We ran r²SCAN on Al1 Bi2 Ga3 Sb2 (space group No. 42) and found that its formation energy is -0.12 eV/atom.

We ran HSE06 on Al7 Au1 Ba2 (space group No. 115) (remark: doubtful: it includes the strain energy of another functional's geometry) and found that its formation energy is -0.36 eV/atom.

When B2 Ga1 In1 N4 (space group No. 121) is calculated with PET-OMat-S (machine-learned potential), the shear modulus (Hill average) is 133.9 GPa, the Young's modulus (Hill average) is 333.4 GPa, the elastic constant C11 is 336.6 GPa, the elastic constant C12 is 144.1 GPa, the elastic constant C13 is 147.6 GPa and the elastic constant C33 is 421.0 GPa.

When Bi2 Ge1 O5 (orthorhombic, Cmc21) is measured, the optical gap is 3.35 eV (powder, nanostructure, from absorption edge near 370 nm, nanosheet microflowers, UV-vis diffuse reflectance). When Bi2 Ge1 O5 (space group No. 36) (+3% biaxial strain in the (001) plane) is calculated with rev-vdW-DF2, the theoretical band gap is 2.58 eV.